Calculated properties

BaSrMnO4 (I4mm, #107) by DFT (PBEsol) → bulk modulus 121 GPa
FeSb2O6 (P-31c, #163) by MACE-MPA-0 (machine-learned potential) → bulk modulus 167 GPa
MnIr2Ga (Fm-3m) by DFT (r2SCAN) → bulk modulus 238 GPa
Co2Pd2Ni (I4mm, #107) by EAM (force field) → bulk modulus 173 GPa
V6NiP (P-3, #147) by PET-OMat-S (machine-learned potential) → bulk modulus 185 GPa
Rb2TeCl4I2 (I4/m, #87), same cell size and shape as Cs2TeCl4I2 by DFT (r2SCAN) → bulk modulus 7 GPa
ScNi2Zn (P4/mmm, #123), same cell size and shape as TiNi2Zn by DFT (LDA) → bulk modulus 218 GPa
Fe4Pt3Pd2 (C2/m, #12) by SevenNet-0 (machine-learned potential) → bulk modulus 175 GPa